Calculated properties

## reduced-density amorphous InGaZnO4 (ρ = 4.75 g cm⁻³), Zn atom (neighbours O at 1.91, 1.91 and 2.08 Å; H at 1.68 Å; nearest metal Ga at 3.12 Å; 1.68 Å from the defect) at interstitial H (charge -1; as H on metal; nearest metals Zn at 1.7 Å, In at 1.9 Å, In at 3.4 Å, Zn at 3.5 Å and Ga at 3.5 Å)
HSE06 on r2SCAN geometries results
remark: such values missed their lab check; a learned potential made the glass; usually not the lowest form at this charge; includes a lasting rearrangement of the glass
⁶⁷Zn quadrupolar coupling constant C_Q: -21.6 MHz
η (EFG): 0.71

## SiO2 (amorphous, OH coverage 4.1 nm⁻²), reaction O-H* + SiH2I2 → O-SiHI2* + H2 (first ligand exchange), 1.45 nm² surface cell
HSE06-D3(BJ)//r2SCAN+rVV10 with a CCSD(T) cluster correction results
remark: not checked against measurements; one patch of a glass that a learned potential made
pre-reaction adsorption energy (negative = energetically favorable): -0.91 eV
overall reaction energy ΔE (isolated reactants → isolated products): -1.32 eV
ΔE (separated reactants → adsorbed products, before desorption): -1.42 eV
energy required to desorb the gaseous product: 0.09 eV